| Crystal | Symmetry | Method | Result |
|---|---|---|---|
| LaCo3Cu2 | P6/mmm | r2SCAN | absolute value of eQV_zz/h at the cobalt nucleus 46.3 MHz; highest Co NQR frequency 9.79 MHz; electric field gradient Vzz at Cu -6.49 ×10²¹ V/m²; EFG asymmetry (Cu) 0.00; absolute value of eQV_zz/h at the copper nucleus 34.5 MHz; highest Cu NQR frequency 17.3 MHz |
| GaNbO4 | P2/c, #13 | r2SCAN | bulk/shear modulus ratio 2.61; longitudinal sound velocity 7.40 km s⁻¹; shear wave velocity 3.73 km s⁻¹; average acoustic velocity 4.18 km s⁻¹; Debye temperature 566 K; minimum lattice contribution to the thermal conductivity 1.7 W/m·K |